Computed values

compound & space group & system & method & remark & specific surface energy [J/m²] & measured \\
\hline
tetragonal Sr₂ZnWO₆ & I4/m, #87 & (100)-oriented surface & r²SCAN & - & 1.02 & - \\
tetragonal Hf₂Se & P4/nmm, #129 & (001)-oriented surface & r2SCAN+rVV10 & - & 0.43 & - \\
cubic Hf₂RuOs & Fm3̄m, #225 & (331)-oriented surface & r²SCAN & - & 2.89 & - \\
rhombohedral Cs₄BaCl₆ & R3̄c, #167 & (213̄1)-oriented surface & r2SCAN+rVV10 & - & 0.25 & - \\
tetragonal Cu₂AuAsTe₄ & I4̄2m, #121 & (112)-oriented surface & r2SCAN+rVV10 & - & 0.41 & - \\
cubic In₇AlSb₈ & F4̄3m, #216 & (110)-oriented surface & r2SCAN+rVV10 & - & 0.57 & - \\
orthorhombic Sr₂WO₅ & Pnma, #62 & (101)-oriented surface & r²SCAN & - & 0.65 & - \\
Pd4SiSb & Pnma & (001) surface & r²SCAN & - & 0.89 & - \\
4H-SiC & - & (101̄0)-oriented surface & r2SCAN+rVV10 & - & 3.39 & SiC (hexagonal, P63mc): mean surface energy 3 J/m² \\
AlSb & F-43m & (110) surface & r²SCAN & - & 0.65 & - \\
CaAs2S2F4 & I4/mmm & (102) surface & r²SCAN & perhaps lowered by a distortion & 0.07 & - \\
skutterudite Sn₃Ir₂Se₃ & R3̄, #148 & (101̄1)-oriented surface & r2SCAN+rVV10 & may be polar & 1.14 & - \\